{"compound": "Mn2PdPtTe8", "space_group": "C2/m", "method": "BEEF-vdW", "remark": "doubtful: it includes the strain energy of another functional's geometry", "mixing enthalpy with respect to P2/m MnPdTe4 and P2/m MnPtTe4 [meV atom⁻¹]": 0.578}